We ran DFT (PBEsol) on a single Ta adatom on the Rh(110) surface (remark: the adatom is metastable, as it's lower once it enters or rearranges the surface) and found that its nearest-neighbor Rh distance at the lowest-energy site is 2.44 angstrom, its height above the topmost atom of the clean surface at the most stable adsorption site is 1.17 angstrom, its net Bader charge at the lowest-energy adsorption site is 1.09 e and its absolute Hirshfeld spin moment of the adatom at its most stable site is 0.00 μB.